DFT results

| Formula | Case | Theory | Remark | Result |
|---|---|---|---|---|
| a free-standing (100) film of 8 cation layers cut from tetragonal (P42/nmc) ZrO2 | indexed on a 3.6 × 3.6 × 5.2 Å cell, at -1.5% biaxial strain, bare | r2SCAN on r2SCAN+rVV10 geometries | not checked against measurements | energy of the equally strained parent crystal relative to the unstrained bulk monoclinic (P21/c) phase 100.9 meV per cation |
| unsupported 5-cation-layer (111) slab cleaved from ferroelectric o-Hf0.5Zr0.5O2 (Pca21) | polar axis c, Hf and Zr in alternate planes, at -1.5% biaxial strain, bare | r2SCAN+rVV10 | not checked against measurements | energy of the equally strained parent crystal relative to the unstrained bulk monoclinic (P21/c) phase 58.1 meV per cation; E_vac at the face with positive polarisation charge referenced to E_vac at the face with negative polarisation charge -2.16 eV |
| Pmn21-HfO2 (polar orthorhombic) as a freestanding (011) slab 5 cation layers thick | indexed on a 3.4 × 5.1 × 3.8 Å cell, at +1.5% biaxial strain, bare | r2SCAN on r2SCAN+rVV10 geometries | not checked against measurements | energy of the equally strained parent crystal relative to the unstrained bulk monoclinic (P21/c) phase 135.4 meV per cation; E_vac at the face with positive polarisation charge referenced to E_vac at the face with negative polarisation charge 0.00 eV |